| compound | symmetry | theory | result |
|---|---|---|---|
| HP-cesium pentaborate | - | r2SCAN shifted to the HSE06 gap | index of refraction along a at a wavelength of 589 nm 1.58; refractive index n_b at 589 nm 1.61; refractive index for 589 nm light polarised parallel to the c-axis 1.61 |
| Pb₂InPuBr₈ | P2/m | r2SCAN+rVV10 shifted to the HSE06 gap | principal index of refraction at λ = 589 nm with vibration direction 21° from c 2.08; index of refraction at 20° to the a-axis for a wavelength of 589 nm 2.11; refractive index n_b at 589 nm 2.14 |
| CsNaPuO3 | P21/m | r2SCAN shifted to the HSE06 gap | index of refraction at 28° to the a-axis for a wavelength of 589 nm 1.77; principal index of refraction at λ = 589 nm with vibration direction 48° from c 1.97; refractive index n_b at 589 nm 2.02 |
| RbTlGeO₂S | P1̄ | r2SCAN shifted to the HSE06 gap | refractive index at 589 nm approximately along c* 2.07; RI at 589 nm (vibration direction 41° from b) 2.15; index of refraction at 15° to the a-axis for a wavelength of 589 nm 2.18 |